First-principles data

compound	system	theory	remark	Hill bulk modulus [GPa]	Hill shear modulus [GPa]
polar o-ZrO2 with 6.25% of the cations replaced by Be and 3.12% of the O sites left vacant as compensation	fully relaxed Zr30Be2O62 supercell, one special quasi-random structure	HSE	not checked against measurements	187	93
Pca2_1 ZrO2:(Y,Ga) with 3.12% Y and 3.12% Ga on the cation sublattice and 1.56% charge-compensating V_O on the O sublattice	fully relaxed Zr30YGaO63 supercell, one special quasi-random structure	GGA-PBEsol	not checked against measurements	203	92
polar o-ZrO2 with 3.12% of the cations replaced by Mg and 1.56% of the O sites left vacant as compensation	fully relaxed Zr31MgO63 supercell, one special quasi-random structure	HSE	not checked against measurements	200	101
polar orthorhombic (Pca21) HfO2 with La on 6.25% of the cation sites, Si on 3.12% of the cation sites and compensating vacancies on 1.56% of the O sites	stress-free, one quasi-random Hf29La2SiO63 cell	LDA	not checked against measurements; a more distorted form of the stress-free polar phase is lower	222	99
polar o-Hf0.5Zr0.5O2 with 6.25% of the cations replaced by Eu and 1.56% of the O sites left vacant as compensation	fully relaxed Hf15Zr15Eu2O63 supercell, one special quasi-random structure	LDA	not checked against measurements	221	104
monoclinic ZrO2 (P21/c) alloyed with Sn at 3.12% of the metal sites	fully relaxed Zr31SnO64 supercell, one special quasi-random structure	r²SCAN+rVV10	not checked against measurements	167	91
polar o-Hf0.25Zr0.75O2 with 12.5% of the cations replaced by Y and 3.12% of the O sites left vacant as compensation	fully relaxed Zr21Hf7Y4O62 supercell, one special quasi-random structure	LDA	not checked against measurements; a more distorted form of the stress-free polar phase is lower	216	85
monoclinic (P21/c) Hf0.5Zr0.5O2 with Y on 3.12% of the cation sites and Ta on 3.12% of the cation sites	stress-free, one quasi-random Hf15Zr15YTaO64 cell	r²SCAN+rVV10	not checked against measurements	175	98